{"formula": "monoclinic zirconium(IV) oxide", "sg": "P2₁/c", "case": "nitrogen-vacancy pair (NO–VO), charge -1, on the O site with 4 Zr at 2.15 to 2.27 Å, atom: Zr with 5 O at 2.08 to 2.25 Å and 1 N at 2.14 Å, 2.1 Å from the defect", "xc": "r2SCAN", "Bader charge of Zr (ground state) [e]": 2.36, "change in the Bader charge of Zr (from the perfect crystal) [e]": -0.30}